Simulation summary

formula & space group & theory & result & experiment \\
\hline
LiAl$_{5}$S$_{8}$ & F-43m, #216 & r2SCAN meta-GGA & ρ 2.64 g cm⁻³; decomposition energy (negative if stable) 5 meV/atom; cohesion energy 4.39 eV per atom & Li0.5Al2.5S4 (alloy, spinel, Fd-3m): density = 2.65 g/cm³ (X-ray density) \\
YRhZnSi & Pna2$_{1}$, #33 & r2SCAN meta-GGA & ρ 6.91 g cm⁻³; decomposition energy (negative if stable) 115 meV/atom; cohesion energy 4.73 eV per atom; D(E$_{F}$) 0.30 per eV per atom & - \\
VMoF$_{8}$ & P-1, #2 & r2SCAN+U+rVV10 & ρ 3.95 g cm⁻³; decomposition energy (negative if stable) 38 meV/atom & - \\
NaAuHfO$_{3}$ & Imma, #74 & r2SCAN meta-GGA & ρ 6.85 g cm⁻³; decomposition energy (negative if stable) 164 meV/atom; cohesion energy 5.48 eV per atom & - \\
MgScCl$_{4}$ & P3m1, #156 & r2SCAN+rVV10 & ρ 2.65 g cm⁻³; decomposition energy (negative if stable) 6 meV/atom; cohesion energy 4.11 eV per atom & - \\
PbMnO3 & Fd-3m & r2SCAN+U+rVV10 & ρ 8.40 g cm⁻³; D(E$_{F}$) 0.486 per eV per atom & - \\
YPd$_{3}$Bi$_{3}$ & P3m1, #156 & r2SCAN+rVV10 & ρ 10.51 g cm⁻³; decomposition energy (negative if stable) 68 meV/atom; cohesion energy 4.18 eV per atom; D(E$_{F}$) 0.33 per eV per atom & - \\
CdMn$_{2}$S$_{3}$ & Cc, #9 & r2SCAN meta-GGA & ρ 3.89 g cm⁻³; decomposition energy (negative if stable) 9 meV/atom; cohesion energy 3.74 eV per atom & - \\
Ba$_{3}$Tc$_{2}$O$_{7}$ & I4/mmm, #139 & r2SCAN meta-GGA & ρ 6.85 g cm⁻³; decomposition energy (negative if stable) -5 meV/atom; cohesion energy 5.72 eV per atom & - \\
NiPd$_{4}$ & R-3m, #166 & r2SCAN meta-GGA & ρ 11.28 g cm⁻³; decomposition energy (negative if stable) 7 meV/atom; cohesion energy 4.22 eV per atom; D(E$_{F}$) 0.79 per eV per atom & - \\
Zr$_{2}$SiN$_{4}$ & Cmmm, #65 & r2SCAN meta-GGA & ρ 5.33 g cm⁻³; decomposition energy (negative if stable) 100 meV/atom; cohesion energy 6.56 eV per atom; D(E$_{F}$) 0.08 per eV per atom & - \\
NaCrSe$_{2}$ & R-3m, #166 & r2SCAN meta-GGA & ρ 4.65 g cm⁻³; decomposition energy (negative if stable) -97 meV/atom & - \\